Computed values

| compound | system | method | remark | E_ads = E(surface + reactant) − E(surface) − E(reactant) [eV] | relative energy of the product (separated reactants = 0) [eV] |
|---|---|---|---|---|---|
| bare α-quartz SiO2(0001), dangling bonds closed as Si–O–Si bridges | etch step (*O)2SiF2 + HCl(g) → (*O)SiClF2 + *OH (HCl breaking the Si-O back bond; once the site has reacted with 2 HF), 1.44 nm² cell | HSE06-D3(BJ)//r²SCAN+rVV10 with a ωB97M-V cluster correction | not checked against measurements | -0.24 | 0.26 |